Computed values

Crystal, Space group, System, Method, Remark, Result, observed
bixbyite O₃Y₂, -, interstitial Ru atom, DD-RSH-CAM, a lower state may be missing; less sure for a partly filled d or f shell; the host's gap may be too wide; this method missed its lab check, transition level above valence band (0/-2) 6.16 eV; transition level below conduction band (0/-2) 0.92 eV, -
monoclinic HfO2, P21/c, "F on O's site next to F on O's site, in its lowest form at each charge", DD-r²SCAN, not checked against measurements, transition level above valence band (0/-1) 6.00 eV; pressure coefficient of the transition level's height above the valence band (0/-1) 16 meV/GPa; pressure coefficient of the transition level's depth below the conduction band (0/-1) -8 meV/GPa, -
substitutional defect C_Se in an unsupported 1T-ZrSe₂ sheet one monolayer thick, -, -, dielectric-dependent range-separated hybrid r²SCAN, depends on the cell's size; one charge is never the lowest in HSE06 (negative U); such values missed their lab check, transition level above valence band (+1/0) 0.42 eV; transition level below conduction band (+1/0) 1.40 eV; transition level relative to the vacuum level (+1/0) -6.07 eV; transition level above valence band (0/-1) 0.75 eV; transition level below conduction band (0/-1) 1.07 eV; transition level relative to the vacuum level (0/-1) -5.74 eV, -
beta-Ga₂O₃, "C2/m, No. 12", interstitial C atom, r²SCAN with HSE06 band edges, a lower state may be missing; an unsure finite-size correction; the host's gap may be too narrow, transition level above valence band (+4/+2) 2.12 eV; transition level below conduction band (+4/+2) 2.08 eV, -
substrate-free 1L-GaTe with one adsorbed F atom, -, -, r²SCAN+rVV10, the same atoms are lower as another defect; such values missed their lab check, transition level above valence band (+1/0) 0.80 eV; transition level below conduction band (+1/0) 1.04 eV; transition level relative to the vacuum level (+1/0) -4.73 eV; transition level above valence band (0/-1) 0.91 eV; transition level below conduction band (0/-1) 0.93 eV; transition level relative to the vacuum level (0/-1) -4.62 eV, -
zinc-blende AlP, F-43m, interstitial Cr, DFT-HSE06, a lower state may be missing; less sure for a partly filled d or f shell; a charge may not be stable; this method missed its lab check, transition level above valence band (+2/+1) 0.15 eV; transition level below conduction band (+2/+1) 2.13 eV, -
c-BN, -, "Co substituting for B, in its lowest form at each charge", DFT-HSE06, the spin is unsure; not checked against measurements, transition level above valence band (0/-1) 2.16 eV; pressure coefficient of the transition level's height above the valence band (0/-1) 9 meV/GPa; pressure coefficient of the transition level's depth below the conduction band (0/-1) -5 meV/GPa, -
baddeleyite (O₂Zr), -, Ag substituting for Zr, G0W0@r²SCAN + r²SCAN relaxation energies, less sure for a partly filled d or f shell; a charge may not be stable; the host's gap may be too narrow; not converged with the cell's size; not checked against measurements, transition level above valence band (+1/0) 0.85 eV, -
GaInO₄Zn, "P2/m, No. 10", "Ir substituting for Ga, with its cations ordered, net spin 0 μB at charge +2 and 1 μB at charge +1", DD-r²SCAN, -, transition level above valence band (+2/+1) 1.76 eV; transition level below conduction band (+2/+1) 2.33 eV, -
intralayer Fe interstitial in free-standing monolayer 2H-MoTe₂, -, -, r²SCAN+rVV10, such values missed their lab check, transition level above valence band (0/-1) 1.23 eV; transition level below conduction band (0/-1) -0.05 eV; transition level relative to the vacuum level (0/-1) -3.85 eV, -
alpha-Al₂O₃, "R3̄c, No. 167", "P substituting for O, net spin 1 μB at charge +2 and 0 μB at charge +1, in a metastable form at charge +1", HISS, one charge is never the lowest (negative U); this method missed its lab check, transition level above valence band (+2/+1) 3.37 eV; transition level below conduction band (+2/+1) 6.08 eV, -
N on O's site in amorphous In-Ga-Zn oxide (In:Ga:Zn = 2:1:3), -, "at an O site originally bonded to Ga at 1.78 Å, Zn at 1.88 Å, Zn at 1.97 Å", DFT-r2SCAN, "a learned potential made the glass; not checked against measurements, and a related check on crystals missed; one site in one model", transition level above valence band (+1/-1) 0.97 eV, -
an extra Cd atom in organosilicate glass (SiCOH) with CH2 as a quarter of its bridges, -, mean over cells' lowest sites, r²SCAN+rVV10 on r²SCAN geometries, not checked against measurements; the glass is a bond-switching model, transition level above valence band (+2/+1) 1.03 eV; transition level above valence band (+1/0) 1.43 eV, -
rhombohedral BaTiO3, R3m, interstitial Ar, DD-RSH-CAM, the carriers may be the host's own; a lower state may be missing; the guest may have taken a host atom's site; this method missed its lab check, transition level above valence band (+3/+2) 1.50 eV; transition level below conduction band (+3/+2) 3.81 eV; transition level above valence band (+2/0) 3.19 eV; transition level below conduction band (+2/0) 2.11 eV, -
aluminum interstitial in amorphous La₂Si₂O₇, -, mean over cells' lowest sites, HSE06 on r²SCAN geometries, not checked against measurements; a learned potential made the glass, transition level above valence band (+3/+1) 4.32 eV, -
ordered Hf₀.₅Zr₀.₅O₂, "P2₁, No. 4", "Ta substituting for Hf, an ordered alloy", DD-RSH-CAM, "spin-orbit coupling matters here, and is left out; less sure for a partly filled d or f shell; this method missed its lab check", transition level above valence band (+1/0) 5.29 eV; transition level below conduction band (+1/0) 1.45 eV, -
an adatom of Ti on free-standing monolayer 2H-WS2, -, -, DFT-HSE06, such values missed their lab check, transition level above valence band (+2/+1) 0.26 eV; transition level below conduction band (+2/+1) 2.10 eV; transition level relative to the vacuum level (+2/+1) -5.85 eV, -
cubic Dy₂O₃, -, N substituting for O, r²SCAN with HSE06 band edges, the host's gap may be too narrow; this method missed its lab check; 4f levels left out, transition level above valence band (+3/+2) 1.12 eV; transition level below conduction band (+3/+2) 4.33 eV; transition level above valence band (+2/0) 1.60 eV; transition level below conduction band (+2/0) 3.85 eV; transition level above valence band (0/-1) 2.45 eV; transition level below conduction band (0/-1) 3.01 eV, -
diamond cubic Si, Fd-3m, "Pt on Si's site, net spin 0 μB at charge +2 and 1 μB at charge +1", DFT-r2SCAN, one charge would lose its carrier to a band; this method missed its lab check, transition level above valence band (+2/+1) -0.06 eV; transition level below conduction band (+2/+1) 0.84 eV, "Si (Fd-3m): defect level above the valence band = 0.09 eV (single crystal, for Pt, double donor, +/++, substitutional, DLTS), defect level above the valence band = 70 meV (for Pt, double donor, ++/+, approximate)"
cobalt interstitial in amorphous CaMgSi₂O₆, -, mean over cells' lowest sites, PBEsol on r²SCAN geometries, not checked against measurements; a learned potential made the glass, transition level above valence band (+3/+2) 0.51 eV; transition level above valence band (+2/+1) 2.36 eV, -
GeSi3, P-4m2, "Er on Ge's site, an ordered alloy", DFT-HSE06, may be too deep; this method missed its lab check; 4f levels left out, transition level above valence band (0/-1) 0.34 eV; transition level below conduction band (0/-1) 0.58 eV, -
paratellurite (O₂Te), -, Sb substituting for Te, r²SCAN with HSE06 band edges, the host's gap may be too narrow; this method missed its lab check, transition level above valence band (+1/-1) 1.23 eV; transition level below conduction band (+1/-1) 2.94 eV, -
Al₅O₁₂Y₃ garnet, -, S substituting for O, r²SCAN with HSE06 band edges, the host's gap may be too narrow, transition level above valence band (+2/0) 1.89 eV; transition level below conduction band (+2/0) 4.37 eV, -
wurtzite BeO, -, C substituting for Be, DFT-HSE06, the host's gap may be too narrow, transition level above valence band (-3/-4) 7.88 eV; transition level below conduction band (-3/-4) 1.69 eV, -